{"formula": "Al₇BN₈", "sg": "Cm, No. 8", "case": "Sb-for-Al substitution, 4b (0.34 0.24 0.17), allowed μi giving the lowest defect E_form", "xc": "r2SCAN with HSE06 band edges", "formation energy with Fermi level at valence band top (charge -4) [eV]": 24.29}
{"formula": "HgBeS₂", "sg": "Pna2₁, No. 33", "case": "La-for-Hg substitution, at the chemical potential limit most favorable to the defect", "xc": "r2SCAN with HSE06 band edges", "remark": "further charges may be stable", "formation energy with Fermi level at valence band top (charge +1) [eV]": 0.01, "formation energy with Fermi level at valence band top (charge -1) [eV]": 4.64}